Simulation summary

- 4H-SiC, vacancy on the Si sublattice complexed with a F dopant on a C site, polytype 4H, defect charge +1, total spin 1, occupying hexagonal silicon and quasicubic carbon lattice sites, point group close to Cs: PBEsol on HSE06 geometries (remark: such values missed their lab check; not corrected for spin contamination; values under 150 MHz may be the supercell's) spin-spin contribution to the zero-field splitting D 1717 MHz, spin-spin ZFS parameter abs(E$_{SS}$) 33 MHz
- diamond (C), single vacancy complexed with As at a substitutional site, +1 charge state, S = 1, nearly D3d: r2SCAN on HSE06 geometries (remark: such values missed their lab check; not corrected for spin contamination) spin-spin contribution to the zero-field splitting D 798 MHz, spin-spin ZFS parameter abs(E$_{SS}$) 0.00 MHz